Simulation summary

Q: What does r²SCAN+rVV10 give for the etch step (*Si)2SiH2 + H(g) → (*Si)SiH3 + *Si• (H• breaking the Si-Si back bond; once the site has reacted with 1 H2) on Si(111), with one H on each top Si atom (1.15 nm² cell) (remark: this method missed its lab check on barriers; no saddle was found; semilocal DFT tends to lower or remove radicals' barriers)?
A: The barrier height measured from the initial state of the reaction path is 0.00 eV.